A neutral germanium-site vacancy in GeC3 (space group No. 115) (supercell size: 32 atoms) was studied in GGA-PBE, where its average outward displacement of the defect's nearest neighbors equals -0.215 angstrom and its largest displacement magnitude among host-lattice atoms equals 0.409 angstrom.